platinum diselenide, nanosheet | DFT-r2SCAN | ionization potential 6.0 eV
HfZrS₂Se₂, nanosheet, +1% in-plane biaxial strain | HSE06@PBE | ionization potential 6.4 eV
WSeTe, nanosheet | MS2 (remark: doubtful) | ionization potential 5.4 eV
Ge₂MoCrTe₆, nanosheet | DFT-PBE | ionization potential 5.0 eV
In₃GaS₄, nanosheet | DFT (LDA) (remark: doubtful) | ionization potential 6.6 eV
HfSn₂S₅Se, nanosheet, +2.4% in-plane biaxial strain | DFT-PBE | ionization potential 6.3 eV
YCl3, sheet | DFT-PBEsol | ionization potential 8.3 eV
In2SeS, sheet | PBE+D4 (remark: doubtful) | ionization potential 6.1 eV
GeBiSbTe₄, nanosheet | DFT-HSE06 (remark: doubtful) | ionization potential 4.8 eV
ZrSnSe₄, nanosheet, +6% in-plane biaxial strain | DFT-r2SCAN | ionization potential 6.5 eV
bismuth(III) selenide, nanosheet | DFT-PBE | ionization potential 6.0 eV
Pb₂SSe, nanosheet | HSE06@PBE (remark: doubtful) | ionization potential 4.7 eV